DFT results

Task: estimate the r2SCAN meta-GGA result for tetragonal palladium copper germanide Pd4Cu3Ge (space group I4/mmm) ((001) plane strained biaxially by +2.4%, remaining dimensions unchanged).
Answer: mean density of states in a window of roughly ±0.2 eV centred on E_F 0.320 states/eV per atom and mean in-plane stress (negative in compression) 7.752 GPa